- O-deficient, N-doped monoclinic Hf$_{0.5}$Zr$_{0.5}$O$_2$ (P21/c), 6.25% of anion sites holding N and 3.12% of O sites empty for charge neutrality, zero pressure, one Hf$_{16}$Zr$_{16}$O$_{58}$N$_4$ SQS: r2SCAN+rVV10 Born effective charge Z* of Hf (average) 5.15 e, Born effective charge Z* of Zr (average) 5.12 e, Born effective charge Z* of O (average) -2.61 e, Born effective charge Z* of N (average) -3.16 e
- polar orthorhombic (Pca21) Hf0.5Zr0.5O2, (111) film at 0% biaxial strain, one quasi-random Hf16Zr16O64 cell: r2SCAN+rVV10 Born effective charge Z* of Hf (average) 5.25 e, Born effective charge Z* of Zr (average) 5.33 e, Born effective charge Z* of O (average) -2.65 e
- oxygen-deficient ferroelectric o-phase Hf$_{0.5}$Zr$_{0.5}$O$_2$ (Pca2_1), uncompensated, O-site vacancy fraction 1.56%, (001) film, +2% biaxial strain, one Hf$_{16}$Zr$_{16}$O$_{63}$ SQS: r2SCAN+rVV10 Born effective charge Z* of Hf (average) 5.28 e, Born effective charge Z* of Zr (average) 5.20 e, Born effective charge Z* of O (average) -2.66 e
- P21/c-phase HfO$_2$ with an uncompensated oxygen-vacancy concentration of 1.56% of oxygen sites, coherent with the polar phase's (001) plane at 0% biaxial strain, in its own energetically preferred orientation, Hf$_{32}$O$_{63}$ simulation cell: r2SCAN+rVV10 Born effective charge Z* of Hf (average) 5.10 e, Born effective charge Z* of O (average) -2.59 e